Calculated properties

* reaction Ru(MeCp)2* → Ru(MeCp)* + (MeCp)* on Ru(0001): harmonic transition-state theory on rev-vdW-DF2 (remark: this method missed its lab check on barriers; the saddle is mainly another motion than the bond's breaking) log10 of the forward rate constant in s⁻¹ (200 °C) 0.7, log10 of the forward rate constant in s⁻¹ (300 °C) 2.9, log10 of the forward rate constant in s⁻¹ (400 °C) 4.4, log10 of the backward rate constant in s⁻¹ (300 °C, per site at unit coverages) -17.8, log10 of the reaction probability per collision from the gas (300 °C) -3.0